Crystal	Symmetry	Case	Theory	Remark	Result
HfWC	-	(11-20) film, roughly 8 Å in thickness, outermost Hf sites occupied by Ta	DFT-PBE	-	density of states within about 0.2 eV of the Fermi level 0.581 states/eV per atom
CSi3	P3m1, #156	(11-20) surface, film 5.1 angstroms in thickness	optB88-vdW	-	density of states within about 0.2 eV of the Fermi level 0.538 states/eV per atom
epsilon-Au3In	-	(100) surface, film 9.4 angstroms in thickness	DFT-r2SCAN	-	density of states within about 0.2 eV of the Fermi level 0.386 states/eV per atom
Zr3Al	Pm-3m, #221	(111) surface, film 5.1 angstroms in thickness	DFT-r2SCAN	-	density of states within about 0.2 eV of the Fermi level 1.939 states/eV per atom
ZnFeTe2	P-3m1, #164	(11-20) surface, film 10.4 angstroms in thickness	DFT-PBEsol	doubtful	density of states within about 0.2 eV of the Fermi level 0.641 states/eV per atom
MnP-type chromium phosphide	-	(001) surface, film 11.8 angstroms in thickness	DFT-PBEsol	doubtful	density of states within about 0.2 eV of the Fermi level 1.016 states/eV per atom
6R-tantalum diselenide	-	-	PBE+D3(BJ)	-	density of states within about 0.2 eV of the Fermi level 0.598 states/eV per atom
Cu5Al	C2/m, #12	(100) surface, film 12.7 angstroms in thickness	DFT-PBE	doubtful	density of states within about 0.2 eV of the Fermi level 0.292 states/eV per atom
L11 NiCu	-	-	DFT-PBEsol	-	density of states within about 0.2 eV of the Fermi level 0.852 states/eV per atom; mean Fermi velocity 3.478 10⁵ m/s
orthorhombic nickel germanide	Pnma, #62	-	DFT (LDA)	-	density of states within about 0.2 eV of the Fermi level 0.327 states/eV per atom
copper (Cu)	-	(001) film, roughly 14 Å in thickness, outermost Cu sites occupied by Ru	DFT-PBEsol	doubtful	density of states within about 0.2 eV of the Fermi level 0.758 states/eV per atom
HfSeTe	P3m1, #156	sheet, 3 layers thick	PW91	-	density of states within about 0.2 eV of the Fermi level 0.217 states/eV per atom
MnCuZn2	P4/mmm, #123	-	DFT (LDA)	-	density of states within about 0.2 eV of the Fermi level 0.507 states/eV per atom; mean Fermi velocity 5.113 10⁵ m/s; spin polarisation near the Fermi level -34.56 %; largest spin moment on one atom 2.798 μB
beta-tungsten monoboride	-	(001) surface, film 10.9 angstroms in thickness	WC	-	density of states within about 0.2 eV of the Fermi level 0.579 states/eV per atom
PdNiGeSi	Pmn21, #31	(100) surface, film 5.1 angstroms in thickness	DFT-PBE	doubtful	density of states within about 0.2 eV of the Fermi level 0.432 states/eV per atom
Ta2V	I4/mmm, #139	(110) surface, film 11.2 angstroms in thickness	DFT-PBE	-	density of states within about 0.2 eV of the Fermi level 1.383 states/eV per atom
Mn2RuGe	Ama2, #40	(100) surface, film 4.1 angstroms in thickness	DFT-PBEsol	-	density of states within about 0.2 eV of the Fermi level 1.010 states/eV per atom; spin polarisation near the Fermi level -7.25 %; largest spin moment on one atom 2.746 μB
1T-vanadium ditelluride	-	sheet, 3 layers thick	DFT-PBE	-	density of states within about 0.2 eV of the Fermi level 0.655 states/eV per atom; spin polarisation near the Fermi level -2.69 %; largest spin moment on one atom 0.687 μB
TiCrP	P-62m	(10-10) surface, 16.6 Å film	DFT-r2SCAN	doubtful	density of states within about 0.2 eV of the Fermi level 0.627 states/eV per atom
Cu2Al3	I4/mmm, #139	(101) surface, film 10.9 angstroms in thickness	DFT-PBEsol	-	density of states within about 0.2 eV of the Fermi level 0.404 states/eV per atom
Zr2NbCN2	Imm2, #44	(010) surface, film 9.0 angstroms in thickness	DFT (LDA)	doubtful	density of states within about 0.2 eV of the Fermi level 0.380 states/eV per atom
Ta3WN4	Imm2, #44	(100) surface, film 7.3 angstroms in thickness	DFT-r2SCAN	-	density of states within about 0.2 eV of the Fermi level 0.489 states/eV per atom
HfTiGe2Si2	C2	(100) surface, 6.5 Å film	DFT-PBEsol	-	density of states within about 0.2 eV of the Fermi level 0.575 states/eV per atom
CoAgAl2	P4/mmm, #123	(110) surface, film 8.1 angstroms in thickness	DFT-r2SCAN	-	density of states within about 0.2 eV of the Fermi level 0.371 states/eV per atom; largest spin moment on one atom 1.294 μB
Hf2Zr2CN3	P-3m1, #164	(11-20) surface, film 7.9 angstroms in thickness	DFT-PBEsol	-	density of states within about 0.2 eV of the Fermi level 0.559 states/eV per atom
TiPtSi2	Pmn21	-	DFT-PBE	-	density of states within about 0.2 eV of the Fermi level 0.439 states/eV per atom
ThRhSi3	I4mm, #107	(100) surface, film 4.2 angstroms in thickness	DFT-PBEsol	doubtful	density of states within about 0.2 eV of the Fermi level 0.494 states/eV per atom
B1 cadmium oxide	-	-	optB86b-vdW	-	density of states within about 0.2 eV of the Fermi level 0.231 states/eV per atom; mean Fermi velocity 2.271 10⁵ m/s
dinickel germanide (Ni2Ge)	P63/mmc, #194	(10-10) surface, film 13.8 angstroms in thickness	DFT-PBEsol	-	density of states within about 0.2 eV of the Fermi level 0.669 states/eV per atom
FeCoNi	P3m1, #156	(11-20) surface, film 6.0 angstroms in thickness	DFT-PBE	-	density of states within about 0.2 eV of the Fermi level 1.018 states/eV per atom; spin polarisation near the Fermi level -67.38 %; largest spin moment on one atom 2.814 μB
titanium aluminide (TiAl)	P-6m2, #187	(11-20) surface, film 7.1 angstroms in thickness	DFT-r2SCAN	-	density of states within about 0.2 eV of the Fermi level 0.739 states/eV per atom
CdIn	P4/nmm	(110) surface, 4.5 Å film	LDA (VWN)	doubtful: the k-mesh, or the interpolation on it, may be too coarse	density of states within about 0.2 eV of the Fermi level 0.696 states/eV per atom